| Crystal | Symmetry | Case | Theory | Remark | Result |
|---|---|---|---|---|---|
| cubic ZnTe (zinc telluride) | #216 | neutral Zn monovacancy (V_{Zn}), simulation box of 32 atoms | PBEsol | - | total spin moment per cell 0.066 Bohr magnetons; maximum atom-resolved spin moment 0.005 Bohr magnetons |
| tetragonal ordered Sc₀.₂₅Ga₀.₅Al₀.₂₅N | #111 | Pb dopant on a Ga site (Pb_{Ga}), substitution level 1/8 | SCAN | - | total spin moment per cell 0.926 Bohr magnetons; maximum atom-resolved spin moment 0.145 Bohr magnetons |
| cubic SrTiO3 | Pm-3m | neutral Ti-on-Sr antisite, 35-atom cell | LDA | doubtful: the moment doesn't fit the electron count, so bands are partly filled on this k-mesh | total spin moment per cell 1.776 Bohr magnetons; maximum atom-resolved spin moment 1.489 Bohr magnetons |
| rutile-type silicon dioxide | - | N dopant on an O site (N_{O}), 12.5% N-doped, under +1% (001) epitaxial strain | PBEsol | - | total spin moment per cell 0.991 Bohr magnetons |
| rhombohedral AlB₃P₂As₂ | #160 | neutral Al on the As site (Al_{As}) (3-fold site), simulation box of 32 atoms | LDA | doubtful | total spin moment per cell 0.111 Bohr magnetons; maximum atom-resolved spin moment 0.010 Bohr magnetons |
| GaAl3O6 | R3 | neutral Al vacancy (site 3 of 3), 40-atom cell | PBEsol | doubtful | total spin moment per cell 2.999 Bohr magnetons |
| monoclinic Si₂CO₆ | #5 | N dopant on an O site (N_{O}) (site 1 of 3), x_N = 16.7% | WC | - | total spin moment per cell 1 Bohr magnetons; maximum atom-resolved spin moment 0.294 Bohr magnetons |
| hexagonal ordered W₀.₅Mo₀.₅SSe | #187 | Sb dopant on a W site (Sb_{W}), substitution level 1/4 | PBEsol | doubtful | total spin moment per cell 0.001 Bohr magnetons; maximum atom-resolved spin moment 0.000 Bohr magnetons |
| trigonal Al₃PAs₂ | #156 | Sn dopant on an Al site (Sn_{Al}) (next to 3 As and 1 P), x_Sn = 8.33% | PBEsol | doubtful | total spin moment per cell 0.164 Bohr magnetons; maximum atom-resolved spin moment 0.017 Bohr magnetons |
| trigonal indium aluminum phosphide (InAl₂P₃) | #156 | neutral P monovacancy (V_{P}) (next to 3 Al and 1 In), simulation box of 24 atoms | PBEsol+D3(BJ) | doubtful: the moment doesn't fit the electron count, so bands are partly filled on this k-mesh | total spin moment per cell 0.778 Bohr magnetons; maximum atom-resolved spin moment 0.128 Bohr magnetons |
| Cu2WS4 | - | As substituting for S in a sheet, 25% As | MS2 | - | total spin moment per cell 1 Bohr magnetons; maximum atom-resolved spin moment 0.162 Bohr magnetons |
| trigonal tin platinum sulfide (SnPtS₄) | #164 | As dopant on a S site (As_{S}) (next to 3 Pt), substitution level 1/16 | PBE+D3(BJ) | doubtful | total spin moment per cell 0.125 Bohr magnetons; maximum atom-resolved spin moment 0.023 Bohr magnetons |
| monoclinic ordered LiGa₀.₅Al₀.₅O₂ | #12 | Cd dopant on a Ga site (Cd_{Ga}), substitution level 1/4 | PBE | - | total spin moment per cell 1 Bohr magnetons; maximum atom-resolved spin moment 0.116 Bohr magnetons |
| CaCH2O3Cl | C2/m | Te substituting for Cl, 1 in 4 | r²SCAN | - | total spin moment per cell 1 Bohr magnetons; maximum atom-resolved spin moment 0.465 Bohr magnetons |
| tetragonal ThOSe (thorium oxyselenide) | #129 | neutral Se monovacancy (V_{Se}), simulation box of 24 atoms | LDA | doubtful | total spin moment per cell 0.252 Bohr magnetons; maximum atom-resolved spin moment 0.017 Bohr magnetons |
| Cs2LiInCl6 | Fm-3m | O substituting for Cl, 8.33% O | PBE | - | total spin moment per cell 1 Bohr magnetons; maximum atom-resolved spin moment 0.943 Bohr magnetons |